DFT-PBEsol predicts that Cu3In2AlO6 (space group C2/m) (+3% equibiaxial strain in (001)) has a conduction-band effective mass of 0.48 m_e.
rev-vdW-DF2 predicts that SnGe3SSe3 (space group Pm) (1 GPa) has a conduction-band effective mass of 0.21 m_e.
PBE+D3(BJ) predicts that InSbSe2Te (space group R3m) has a conduction-band effective mass of 0.19 m_e.
PBE+D3(BJ) gives InGa3S4 (space group P3m1) a conduction-band effective mass of 0.18 m_e.
WC predicts that Pb8S6SeTe (space group R-3m) (-0.5% [0001] uniaxial strain) (remark: doubtful) has a conduction-band effective mass of 0.12 m_e.
vdW-DF predicts that Na2VNbO6 (space group Fm-3m) (remark: doubtful) has a conduction-band effective mass of 0.40 m_e.
DFT-PBEsol predicts that AlBN2 (space group R3m) (+2% equibiaxial strain in (0001)) has a conduction-band effective mass of 0.42 m_e.
PBE+D3(BJ) gives ScSb3STe5 (space group R3m) a conduction-band effective mass of 0.22 m_e.
PBE+D3(BJ) predicts that Al3B5N8 (space group Imm2) has a conduction-band effective mass of 0.58 m_e.
DFT-PBEsol gives Cs2ClBr (space group P4/mmm) a conduction-band effective mass of 0.31 m_e.
RPBE gives cristobalite-type BPO4 (space group I-4) a conduction-band effective mass of 0.59 m_e.
DFT-PBE gives zinc-blende aluminum antimonide (+1% equibiaxial strain in (111)) a conduction-band effective mass of 0.16 m_e. As measured, unstrained AlSb (zincblende, F-43m) has an electron mass of 0.39 m_e (X minimum).